the Ti-Ga-Pb compound Ti$_{6}$GaPb [P$\bar{6}$m2] (4 GPa) was studied in PET-MAD-S 1.6 (machine-learned potential), where its average volume per atom equals 16.9 Å3/atom.